First-principles data

Q: What does r²SCAN give for tetragonal ZnZr8N4 (space group I4/m)?
A: The ⟨ε_2^inter⟩ (800–2500 nm) is 35.

Q: What does r²SCAN give for tetragonal Zr4RuRh3 (space group P4/mmm)?
A: The ⟨ε_2^inter⟩ (800–2500 nm) is 27.

Q: What does r²SCAN give for hexagonal V5Si3N (space group P63/mcm)?
A: The ⟨ε_2^inter⟩ (800–2500 nm) is 46.

Q: What does r²SCAN give for tetragonal Ni2RuIr (space group I-4m2)?
A: The ⟨ε_2^inter⟩ (800–2500 nm) is 68.

Q: What does r²SCAN give for tetragonal La2Ni3AlGe4 (space group P-4m2)?
A: The ⟨ε_2^inter⟩ (800–2500 nm) is 23.

Q: What does r²SCAN give for tetragonal MnRuZn2 (space group I4/mmm)?
A: The ⟨ε_2^inter⟩ (800–2500 nm) is 20.

Task: estimate the r²SCAN result for tetragonal V4CrFe (space group P4/mmm).
Answer: ⟨ε_2^inter⟩ (800–2500 nm) 49

Task: estimate the r²SCAN result for orthorhombic TaNiP (space group Pnma).
Answer: ⟨ε_2^inter⟩ (800–2500 nm) 41